compound	space group	case	theory	remark	result
SrIrBN	P4/nmm	(100) surface, 16.9 Å film	DFT (PBEsol)	-	electronic DOS in a window of about ±0.2 eV centered on the Fermi energy 0.494 states/eV per atom
InNOZn	Pmc21	(010)-oriented surface, thickness t = 5.8 Å	DFT (PBEsol)	doubtful: the cells may differ in a second way, such as a distortion that only some of them made, so their differences needn't come from the stated change	ionization potential 5.41 eV
CrRh2Sn	I4/mmm	In_{Sn} defect, 1 of 8 replaced	DFT (PBEsol)	-	a-axis length 4.037 Å; lattice constant c 7.218 Å; average bond length at the dopant site (12 nearest neighbors) 2.760 Å; relative change in volume per atom -0.046 %
As3In4P	R-3m	-	DFT (PBEsol)	-	atomic volume 22.0 Å³ per atom
As4Cd2SiSn	I-42m	Cu_{i}× defect, calculated in a cell of 32 atoms	DFT (PBEsol)	-	electronic DOS in a window of about ±0.4 eV centered on the Fermi energy 0.149 states/eV per atom
LaMnP2Ru	I-4m2	(100)-oriented surface, thickness t = 6.0 Å	r2SCAN meta-GGA	doubtful	vacuum work function 3.63 eV
SrCu3	C2/m	neutral Cu vacancy (site 4 of 4), 36-atom cell, Sr-rich	r2SCAN+SOC	doubtful: it includes the strain energy of another functional's geometry	defect formation enthalpy ΔHf 0.81 eV
HfMgO3	R-3	-	r2SCAN meta-GGA	-	heat of formation -3.52 eV per atom
Ta3W	P4/mmm	-	rev-vdW-DF2	-	electronic DOS in a window of about ±0.4 eV centered on the Fermi energy 1.091 states/eV per atom
AlCu4Ga3Se8	P1	P_{Se} defect (site 4 of 8), 1 of 16 replaced	r2SCAN meta-GGA	-	a-axis length 5.588 Å; b-axis length 6.797 Å; lattice constant c 10.44 Å; average bond length at the dopant site (4 nearest neighbors) 2.265 Å; relative change in volume per atom -0.783 %
CaZnGa3	-	(100) film, about 8 Å thick, with Eu for the outermost Ca	DFT (PBEsol)	-	net magnetic moment μ 0.71 Bohr magnetons per atom
CuMo2Ru	P4mm	(110)-oriented surface, thickness t = 4.5 Å	r2SCAN meta-GGA	-	nearest-neighbor distance averaged over all atoms 2.547 Å; film thickness (nucleus to nucleus) 2.757 Å; separation of the closest pair of atoms 2.524 Å
Co2Fe3Ni5	P3m1	Zn_{Co} defect (next to 6 Co and 6 Ni), with 12.5% zinc	DFT (PBEsol)	-	electronic DOS in a window of about ±0.4 eV centered on the Fermi energy 1.303 states/eV per atom; spin polarization near the Fermi level -31.99 %; total magnetization of the cell 50.87 μB; largest on-site spin moment 2.378 μB
S5Se5Sn4Ti	-	S_{Se}× defect (site 5 of 5) in a sheet, 30-atom cell, chemical potentials of the pure elements	DFT-LDA	doubtful: it includes the strain energy of another functional's geometry	defect formation enthalpy ΔHf -0.30 eV
ScHfCu	-	(100) film, about 8 Å thick	DFT-LDA	-	vacuum work function 3.72 eV
MgZnS2	Pnma	(010) surface, 3.7 Å film	r2SCAN+D3(BJ)-ATM	doubtful: it includes the strain energy of another functional's geometry	E_surf 0.56 J m⁻²
Al3Ni2Ru	P-3m1	Si_{Al} defect (next to 6 Ni and 2 Ru), 1 of 18 replaced	r2SCAN meta-GGA	-	electronic DOS in a window of about ±0.4 eV centered on the Fermi energy 0.493 states/eV per atom
Ga3Ge2PtSc2Y	Amm2	(010)-oriented surface, thickness t = 17.8 Å	MS-B86bl	-	electronic DOS in a window of about ±0.2 eV centered on the Fermi energy 0.343 states/eV per atom
AlAuTi	P63/mmc	(11-20)-oriented surface, thickness t = 4.4 Å	MGGAC	-	vacuum work function 4.68 eV
O3SnZn	Pnc2	(010)-oriented surface, thickness t = 3.9 Å	HSE06 hybrid DFT	-	E_surf 1.26 J m⁻²
Ni5Pt2	I4/mmm	-	DFT-LDA	doubtful: it includes the strain energy of another functional's geometry	heat of formation 0.04 eV per atom
SrSn2Te3	P-3m1	-	PET-OMat-S (machine-learned potential)	-	bulk elastic modulus 36 GPa
Hf4S4SeTe3	P3m1	Y_{Hf} defect (next to 3 S and 3 Se), 1 of 12 replaced	MS1	-	electronic DOS in a window of about ±0.4 eV centered on the Fermi energy 0.205 states/eV per atom
Ru3V	-	(111) thin film, thickness ≈ 9 Å	DFT (PBEsol)	-	vacuum work function 4.85 eV